a-InGaZnO4, O atom (bonded to 2 Ga and 1 Zn at 1.85 to 1.95 Å) (the lower in coupling of 2 such), defect-free, melt-quenched sample 8 | DFT (r2SCAN) (remark: such values missed their lab check; a learned potential made the glass) | quadrupole coupling C_Q of ¹⁷O: 3.82 MHz | field-gradient asymmetry η: 0.83